Calculated properties

Compound	Space group	Theory	Result
hexagonal ErAgSi	P-62m	HSE06	undoped Seebeck coefficient with scattering by density of states (300 K) -26 μV/K; undoped Seebeck coefficient with scattering by density of states (600 K) -33 μV/K; undoped Seebeck coefficient with scattering by density of states (900 K) -30 μV/K
monoclinic Cu2Ga2TeS3	C2	HSE06 with spin–orbit coupling	undoped Seebeck coefficient with scattering by density of states (900 K) -963 μV/K